DFT results

According to optPBE-vdW, Cu substituting for Co (site 1 of 2) in Mn4RuCo3 [Pmmm] (1 in 12) has a density of states within about 0.4 eV of the Fermi energy of 0.941 states/eV per atom, a DOS spin polarization near E_F of 57.08 %, a total magnetic moment per cell of 60.99 Bohr magnetons and a maximum local spin moment of 2.954 Bohr magnetons.

According to HISS, Al substituting for Si (4-fold site) in La2Cu4ZnSi3 [C222] (1 in 9) has a density of states within about 0.4 eV of the Fermi energy of 0.328 states/eV per atom.

At the DFT (PBEsol) level, Mg₆VZnO₈ (magnesium vanadium zinc oxide) [P4/mmm, tetragonal] shows a density of states within about 0.4 eV of the Fermi energy of 0.093 states/eV per atom, a DOS spin polarization near E_F of 88.86 % and a maximum local spin moment of 2.263 Bohr magnetons.

At the HSE06 hybrid DFT level, the Sb_In⁰ defect (site 3 of 3) in Al5 In3 P6 Sb2 [Cm, monoclinic] (48-atom simulation cell) shows a density of states within about 0.4 eV of the Fermi energy of 0.051 states/eV per atom.

According to r2SCAN+D3(BJ)-ATM, the Va_Au⁰ defect (site 3 of 4) in intermetallic PdAu₇Ag₄ [P1̄, triclinic] (24-atom simulation cell) has a density of states within about 0.4 eV of the Fermi energy of 0.278 states/eV per atom.

At the HSE06 hybrid DFT level, the K_Zr defect (site 1 of 4) in Zr₅Te₆ (zirconium telluride) [P3̄m1, trigonal] (1/15 substitution) shows a density of states within about 0.4 eV of the Fermi energy of 0.489 states/eV per atom.

At the DFT (PBEsol) level, H substituting for N in θ-TaN [P-6m2] (5.56% H) shows a density of states within about 0.4 eV of the Fermi energy of 0.225 states/eV per atom.

At the HSE06 hybrid DFT level, the Al_Ge defect (next to 4 Au and 4 Hf) in HfZrAu₂Ge₄ (hafnium zirconium gold germanide) [P4mm, tetragonal] (1/16 substitution) shows a density of states within about 0.4 eV of the Fermi energy of 0.346 states/eV per atom.

According to HISS, the Pd_Co defect in SrLaCoH₆ (strontium lanthanum cobalt hydride) [F4̄3m, cubic] (1/8 substitution) has a density of states within about 0.4 eV of the Fermi energy of 0.037 states/eV per atom, a DOS spin polarization near E_F of 99.37 %, a total magnetic moment per cell of 13 Bohr magnetons and a maximum local spin moment of 1.671 Bohr magnetons.

At the HISS level, Zr₄NiSi₄ (zirconium nickel silicide) [C2/m, monoclinic] (remark: doubtful: the average over energy may be far from the value at the Fermi level itself, and can even change the other way) shows a density of states within about 0.4 eV of the Fermi energy of 0.361 states/eV per atom.

At the HSE12s level, the Va_P⁰ defect (6-fold site) in MnCo₆P₄ (manganese cobalt phosphide) [P6̄m2, hexagonal] (33-atom simulation cell) shows a density of states within about 0.4 eV of the Fermi energy of 0.210 states/eV per atom, a DOS spin polarization near E_F of 59.98 %, a total magnetic moment per cell of 34 Bohr magnetons and a maximum local spin moment of 4.436 Bohr magnetons.

According to r2SCAN+rVV10, the Pb_Ta⁰ defect in K₃Ta₂PbO₉ (potassium tantalum lead oxide) [P3̄m1, trigonal] (30-atom simulation cell) has a density of states within about 0.4 eV of the Fermi energy of 0.589 states/eV per atom.